DFT results

When Ir2CuAgAl4 [C222] is calculated with PET-OMat-S (machine-learned potential), the cell volume per atom is 14.3 Å3/atom.
When orthorhombic RbTe [Pbam, no. 55] is calculated with PBEsol+D4+SOC, the cell volume per atom is 36.5 Å3/atom.
When monoclinic ordered Cs0.5Rb1.5TlInTe2 [Pm, no. 6] is calculated with r²SCAN+SOC, the cell volume per atom is 42.9 Å3/atom.
We ran MS-B86bl on hexagonal AlZr6Sn [P-6m2, no. 187] and found that its cell volume per atom is 21.7 Å3/atom.
When AuAg2Zn [P4/mmm] is calculated with DFT-PBEsol, the cell volume per atom is 16.0 Å3/atom.
We ran rMS-RPBEl on GaAl4PAs4 [Imm2] and found that its cell volume per atom is 22.9 Å3/atom.
When LiNbOsPb [F-43m] is calculated with DFT-HSE06, the cell volume per atom is 16.3 Å3/atom.
We ran DFT-PBEsol on monoclinic BiSb3O6 [Pc, no. 7] and found that its cell volume per atom is 16.7 Å3/atom.
When monoclinic Zn6S5Se [C2/m, no. 12] is calculated with PET-OMAD-S (machine-learned potential), the cell volume per atom is 16.2 Å3/atom.
When hexagonal KAu [P-6m2, no. 187] is calculated with DFT-r2SCAN, the cell volume per atom is 36.7 Å3/atom.
When trigonal Mg2SrS3 [P-3m1, no. 164] is calculated with DFT-r2SCAN, the cell volume per atom is 20.6 Å3/atom.
We ran SevenNet-0 (machine-learned potential) on trigonal TaRu4CN4 [P3m1, no. 156] and found that its cell volume per atom is 12.4 Å3/atom.